Ni3Zr2Sc (P4/mmm, #123) / r²SCAN / volume 16.1 Å³/atom
Ga2Fe7Y3 (R-3m, #166) / r²SCAN / mean Bader charge on yttrium atoms 1.51 e / mean Bader charge on iron atoms -0.50 e / mean Bader charge on gallium atoms -0.52 e
L12 In3Sc / r²SCAN (remark: metallic, and in good metals electrons carry most of the heat) / electronic thermal conductivity κ_e at 300 K estimated using the Wiedemann-Franz law 48 W m⁻¹ K⁻¹ / Pugh's ductility index (B/G) 2.86 / speed of sound (longitudinal) 3.65 km s⁻¹ / transverse speed of sound 1.78 km s⁻¹ / average elastic wave velocity v_m 2.00 km s⁻¹ / Debye temperature 210 K / κ_L,min 0.50 W m⁻¹ K⁻¹
SrCaZn (P4/mmm) / r²SCAN / electronic DOS at the Fermi energy 0.76 per eV per atom
GaCa2Si3 (Imm2, #44) / r²SCAN / real relative permittivity (n² − k²) at 633 nm -0.68 / absorptive part ε_2 of the complex permittivity for 633 nm light 10
AgB2PO6 (C2/c, #15) / r²SCAN+rVV10 / mean Bader charge on silver atoms 0.70 e / mean Bader charge on boron atoms 2.46 e / mean Bader charge on phosphorus atoms 3.86 e / mean Bader charge on oxygen atoms -1.58 e
MgYB (Cmcm, #63) / r²SCAN / K_0 58 GPa
KCu4(PO4)3 (P-1) / r²SCAN / E_hull 2 meV atom⁻¹ / atomisation energy per atom 4.82 eV/atom / density 4.04 g/cm^3
CuNaKBr3 (P2_1/m, #11) / r²SCAN+rVV10 shifted to the HSE06 gap / optical absorption edge at 1 μm⁻¹ (direct transitions only) 3.86 eV / theoretical absorption onset energy minus bandgap 0.18 eV / optical absorption edge at 10 μm⁻¹ (direct transitions only) 5.75 eV / direct contribution to the absorption coefficient at 589 nm 0.00 per μm / ideal solar cell efficiency η (thickness L = 0.5 μm, direct absorption) 0.3 %
PtNi2Hf (P4/mmm, #123) / r²SCAN / mean Bader charge on hafnium atoms 1.77 e / mean Bader charge on nickel atoms -0.28 e / mean Bader charge on platinum atoms -1.21 e
CaTl2CsCl5 (Immm, #71) / r²SCAN+rVV10 / volume 33.0 Å³/atom
Zr3CaN4 (P6_3/mmc, #194) / r²SCAN / real relative permittivity (n² − k²) at 633 nm -6.3 / absorptive part ε_2 of the complex permittivity for 633 nm light 2.5